We ran r²SCAN+rVV10 on perovskite CaSnO₃(010) on a HoN(100) substrate and found that its work of separation W_sep is 1.41 J/m2, its shortest distance across the interface is 2.29 Å and its interfacial dipole shift is 1.37 eV.
When Sn(100) on an YOF(0001) substrate is calculated with r²SCAN+rVV10 (remark: this method failed a lab check: work of separation), the work of separation W_sep is 0.32 J/m2.
When TlBiTe₂(101̄4) on a Ca₂Si(100) substrate is calculated with r²SCAN+rVV10, the work of separation W_sep is 0.93 J/m2, the shortest distance across the interface is 2.75 Å and the interfacial dipole shift is 1.65 eV.
We ran r²SCAN+rVV10 on LaPd₃(110) on a cubic CdSe(110) substrate (remark: this method failed a lab check: work of separation) and found that its work of separation W_sep is 1.87 J/m2.
When TiSe₂(0001) on a trigonal La₂O₃(0001) substrate is calculated with r²SCAN+rVV10 (remark: this method failed a lab check: work of separation), the work of separation W_sep is 0.38 J/m2.
When Si(100) on a PbSe(100) substrate is calculated with r²SCAN+rVV10, the work of separation W_sep is 0.99 J/m2, the shortest distance across the interface is 2.29 Å and the interfacial dipole shift is 0.51 eV.
When Ag₂MoO₄(111) on a NaLuS₂(0001) substrate is calculated with r²SCAN+rVV10, the work of separation W_sep is 1.53 J/m2, the shortest distance across the interface is 2.30 Å and the interfacial dipole shift is 2.68 eV.
When ZnSnAs₂(101) on a Ba₂ZnN₂(110) substrate is calculated with r²SCAN+rVV10, the work of separation W_sep is 0.91 J/m2, the shortest distance across the interface is 1.91 Å and the interfacial dipole shift is 2.26 eV.